| Formula | Space group | System | Method | Remark | Result |
|---|---|---|---|---|---|
| ScGa2AlS6 | R3, #146 | - | DFT-LDA | - | directionally averaged hole effective mass (harmonic mean) 0.963 m0 |
| MgTe | P63mc | - | WC | - | directionally averaged hole effective mass (harmonic mean) 0.451 m0 |
| ScIn2GaN4 | Cm, #8 | - | DFT-LDA | doubtful | directionally averaged hole effective mass (harmonic mean) 1.184 m0 |
| LiAsSe2 | Cc, #9 | - | DFT-LDA | - | directionally averaged hole effective mass (harmonic mean) 0.823 m0 |
| bismuth orthoniobate | Cmmm, #65 | - | optB88-vdW | - | directionally averaged hole effective mass (harmonic mean) 0.374 m0 |
| WMoO6 | - | nanosheet, +2% uniaxial strain in its plane, at right angles to a shortest lattice vector | DFT (PBEsol) | - | directionally averaged hole effective mass (harmonic mean) 1.265 m0 |
| GaAl2InO6 | R3, #146 | +0.75% shear strain between [1-100] and [0001] | GLLB-SC | doubtful | directionally averaged hole effective mass (harmonic mean) 2.082 m0 |
| BeS2 | Cccm, #66 | +4.5% biaxial strain in the (001) plane, other dimensions held | SCAN | - | directionally averaged hole effective mass (harmonic mean) 0.301 m0; total energy per atom referenced to zero strain 32.74 meV atom⁻¹; mean in-plane stress σ∥ (positive = tensile) 5.068 GPa |